Simulation summary

Q: What does HISS give for interstitial H near the HfO$_2$/Ge(001) interface (interface 1 (upper (001) face of Ge, against HfO$_2$), 7.0 Å deep in Ge, 2 bonded Ge neighbours when charged +1, 1 when charged -1) (remark: one site in one model; shallow levels aren't counted)?
A: The stable charge with the Fermi level at the VBM of Ge is 1 e and the stable charge with the Fermi level at the CBM of Ge is -1 e.

Q: What does TASK give for an O vacancy with added F near the interface of Al2O3 on Ge(001) (0.4 Å into the amorphous Al2O3 from interface 1, the upper (001) face of Ge against Al2O3) (remark: one site in one model; shallow levels aren't counted; includes a wider rearrangement of the stack; its depth differs with its charge)?
A: The stable charge with the Fermi level at the VBM of Ge is 1 e and the stable charge with the Fermi level at the CBM of Ge is -1 e.